{"compound": "amorphous indium-gallium oxide (1:1 In:Ga)", "system": "108 O atoms, pristine, quenched model 5", "method": "HSE06 on r2SCAN geometries", "remark": "such values missed their lab check; a learned potential made the glass", "mean absolute ¹⁷O quadrupolar coupling constant C_Q over all sites [MHz]": 4.57, "mean absolute ¹⁷O quadrupolar coupling constant C_Q over the 80 sites coordinated by 3 metal atoms [MHz]": 5.15, "mean absolute ¹⁷O quadrupolar coupling constant C_Q over the 27 sites coordinated by 4 metal atoms [MHz]": 2.96}
{"compound": "amorphous Ga-Zn oxide (Ga:Zn = 1:2)", "system": "84 O atoms, defect-free, quenched sample 4", "method": "DFT-r2SCAN", "remark": "such values missed their lab check; a learned potential made the glass", "mean absolute ¹⁷O quadrupolar coupling constant C_Q over all sites [MHz]": 3.61, "mean absolute ¹⁷O quadrupolar coupling constant C_Q over the 39 sites coordinated by 3 metal atoms [MHz]": 4.75, "mean absolute ¹⁷O quadrupolar coupling constant C_Q over the 45 sites coordinated by 4 metal atoms [MHz]": 2.62}
{"compound": "amorphous phase of In-Ga-Zn-O with 1:4:1 cation stoichiometry", "system": "102 O atoms, pristine, quenched model 5", "method": "HSE06 on r2SCAN geometries", "remark": "such values missed their lab check; a learned potential made the glass", "mean absolute ¹⁷O quadrupolar coupling constant C_Q over all sites [MHz]": 4.85, "mean absolute ¹⁷O quadrupolar coupling constant C_Q over the 78 sites coordinated by 3 metal atoms [MHz]": 5.38, "mean absolute ¹⁷O quadrupolar coupling constant C_Q over the 24 sites coordinated by 4 metal atoms [MHz]": 3.09}
{"compound": "amorphous indium-zinc oxide (1:2 In:Zn)", "system": "84 O atoms, pristine, quenched model 6", "method": "DFT-r2SCAN", "remark": "such values missed their lab check; a learned potential made the glass", "mean absolute ¹⁷O quadrupolar coupling constant C_Q over all sites [MHz]": 2.66, "mean absolute ¹⁷O quadrupolar coupling constant C_Q over the 10 sites coordinated by 3 metal atoms [MHz]": 4.15, "mean absolute ¹⁷O quadrupolar coupling constant C_Q over the 73 sites coordinated by 4 metal atoms [MHz]": 2.47}
{"compound": "amorphous phase of In-Ga-Zn-O with 2:3:1 cation stoichiometry", "system": "102 O atoms, pristine, quenched model 5", "method": "HSE06 on r2SCAN geometries", "remark": "such values missed their lab check; a learned potential made the glass", "mean absolute ¹⁷O quadrupolar coupling constant C_Q over all sites [MHz]": 4.11, "mean absolute ¹⁷O quadrupolar coupling constant C_Q over the 59 sites coordinated by 3 metal atoms [MHz]": 5.08, "mean absolute ¹⁷O quadrupolar coupling constant C_Q over the 41 sites coordinated by 4 metal atoms [MHz]": 2.66}
{"compound": "amorphous Ga-Zn oxide (Ga:Zn = 2:1)", "system": "96 O atoms, defect-free, quenched sample 5", "method": "DFT-r2SCAN", "remark": "such values missed their lab check; a learned potential made the glass", "mean absolute ¹⁷O quadrupolar coupling constant C_Q over all sites [MHz]": 4.62, "mean absolute ¹⁷O quadrupolar coupling constant C_Q over the 76 sites coordinated by 3 metal atoms [MHz]": 5.06, "mean absolute ¹⁷O quadrupolar coupling constant C_Q over the 20 sites coordinated by 4 metal atoms [MHz]": 2.94}
{"compound": "amorphous In-Ga-Zn oxide (In:Ga:Zn = 4:1:1)", "system": "102 O atoms, defect-free, quenched sample 6", "method": "DFT-r2SCAN", "remark": "such values missed their lab check; a learned potential made the glass", "mean absolute ¹⁷O quadrupolar coupling constant C_Q over all sites [MHz]": 3.29, "mean absolute ¹⁷O quadrupolar coupling constant C_Q over the 39 sites coordinated by 3 metal atoms [MHz]": 4.58, "mean absolute ¹⁷O quadrupolar coupling constant C_Q over the 60 sites coordinated by 4 metal atoms [MHz]": 2.52, "mean absolute ¹⁷O quadrupolar coupling constant C_Q over the 3 sites coordinated by 5 metal atoms [MHz]": 1.94}
{"compound": "amorphous In-Ga-Zn oxide (In:Ga:Zn = 10:1:1)", "system": "105 O atoms, defect-free, quenched sample 5", "method": "DFT-r2SCAN", "remark": "such values missed their lab check; a learned potential made the glass", "mean absolute ¹⁷O quadrupolar coupling constant C_Q over all sites [MHz]": 3.32, "mean absolute ¹⁷O quadrupolar coupling constant C_Q over the 40 sites coordinated by 3 metal atoms [MHz]": 4.49, "mean absolute ¹⁷O quadrupolar coupling constant C_Q over the 64 sites coordinated by 4 metal atoms [MHz]": 2.60}
{"compound": "amorphous In-Zn oxide (In:Zn = 1:3)", "system": "81 O atoms, defect-free, quenched sample 7", "method": "HSE06 on r2SCAN geometries", "remark": "such values missed their lab check; a learned potential made the glass", "mean absolute ¹⁷O quadrupolar coupling constant C_Q over all sites [MHz]": 2.68, "mean absolute ¹⁷O quadrupolar coupling constant C_Q over the 7 sites coordinated by 3 metal atoms [MHz]": 4.02, "mean absolute ¹⁷O quadrupolar coupling constant C_Q over the 72 sites coordinated by 4 metal atoms [MHz]": 2.58}
{"compound": "amorphous In-Ga oxide (In:Ga = 1:2)", "system": "108 O atoms, defect-free, quenched sample 7", "method": "DFT-r2SCAN", "remark": "such values missed their lab check; a learned potential made the glass", "mean absolute ¹⁷O quadrupolar coupling constant C_Q over all sites [MHz]": 4.53, "mean absolute ¹⁷O quadrupolar coupling constant C_Q over the 82 sites coordinated by 3 metal atoms [MHz]": 4.99, "mean absolute ¹⁷O quadrupolar coupling constant C_Q over the 24 sites coordinated by 4 metal atoms [MHz]": 2.86}